Computed values

Ta2WSeS5 [Cm] by r2SCAN+D4 → density 7.38 g/cm^3, E_compound − E_competing phases 20 meV/atom, N(EF) 0.52 per eV per atom
Sn₇Cs₂₄Sb₂Te₂₃ [No. 1], spin-paired calculation by HSEsol → density 4.66 g/cm^3
Cu4BC3N2 [P3m1] by r2SCAN+rVV10 → density 6.26 g/cm^3, cohesive energy per atom 5.57 eV per atom, N(EF) 0.268 per eV per atom
Sn2GeN4 [Fd-3m] by r2SCAN+rVV10 → density 7.27 g/cm^3, E_compound − E_competing phases 106 meV/atom, cohesive energy per atom 4.30 eV per atom
Mg2Ag3Ga [Cmmm] by r2SCAN → density 7.00 g/cm^3, E_compound − E_competing phases 23 meV/atom, cohesive energy per atom 2.61 eV per atom, N(EF) 0.26 per eV per atom
RuBi₆O₁₂ [No. 2] by r2SCAN → density 9.02 g/cm^3, E_compound − E_competing phases 25 meV/atom, cohesive energy per atom 4.06 eV per atom, N(EF) 0.17 per eV per atom
LaYS2F2 [P63mc] by r2SCAN+rVV10 → density 4.29 g/cm^3, cohesive energy per atom 6.11 eV per atom
chalcopyrite CdSiAs2 [I-42d] by r2SCAN+rVV10 → density 5.09 g/cm^3, E_compound − E_competing phases -48 meV/atom, cohesive energy per atom 3.26 eV per atom; vs lab value: density = 5.117 g/cm³ (chalcopyrite, X-ray)
ScVSi [P4/nmm] by r2SCAN → density 4.14 g/cm^3, E_compound − E_competing phases 2 meV/atom, cohesive energy per atom 5.14 eV per atom, N(EF) 0.50 per eV per atom
Sn₃In₃Au₆Mg₃Li₇Na₂ [No. 156] by r2SCAN+rVV10 → density 7.91 g/cm^3, E_compound − E_competing phases 22 meV/atom, cohesive energy per atom 2.98 eV per atom, N(EF) 0.23 per eV per atom
chalcopyrite GaCuTe₂ by r2SCAN+rVV10 → density 5.99 g/cm^3, cohesive energy per atom 3.36 eV per atom; vs lab value: density = 5.99 g/cm³ (chalcopyrite), cohesive energy = 3.239 eV per atom (heat of atomization)
K6HgPt(HSO3)2(SO3)2Cl4 [P1] by r2SCAN → density 3.17 g/cm^3, cohesive energy per atom 3.78 eV per atom
Pd₂Ni₅ [No. 72] by r2SCAN → density 9.87 g/cm^3, E_compound − E_competing phases 113 meV/atom, cohesive energy per atom 4.39 eV per atom, N(EF) 1.08 per eV per atom
Al₂CCl₂ [No. 166] by r2SCAN+rVV10 → density 2.69 g/cm^3, E_compound − E_competing phases 206 meV/atom, cohesive energy per atom 4.45 eV per atom
AlZn₇Cu₁₆PrGe₇S₃₂ [No. 8] by B3LYP → density 4.09 g/cm^3, E_compound − E_competing phases 22 meV/atom
La₆O₂H₂As₅ [No. 166] by r2SCAN+D4 → density 5.78 g/cm^3, E_compound − E_competing phases 161 meV/atom, N(EF) 0.24 per eV per atom